* HfWV2O8 (space group Cmm2): PBEsol+U net magnetic moment μ 0.3 μB per atom
* Cs2IrCl3I3 (space group R3m): r²SCAN net magnetic moment μ 0.1 μB per atom
* europous oxide (space group Fm-3m), uniaxially strained by +1% along [111], zero transverse strain: PBE+U net magnetic moment μ 3.5 μB per atom [measured: unstrained EuO (Fm-3m): saturation moment per atom 3.4 μB (ground state)]
* CaMnBi2 (space group I-4m2), uniaxially strained by +4.5% along [100], zero transverse strain: PBEsol net magnetic moment μ 0.0 μB per atom
* BaNi2Ga9 (space group P6/mmm): PBE net magnetic moment μ 0.0 μB per atom
* IrCo3 (space group P-6m2), -1% biaxial strain in the (0001) plane: PBEsol net magnetic moment μ 1.2 μB per atom
* PdNi2C2 (space group Cmcm): PBE net magnetic moment μ 0.0 μB per atom
* Fe2PtCo (space group Pmmm): PBE net magnetic moment μ 1.8 μB per atom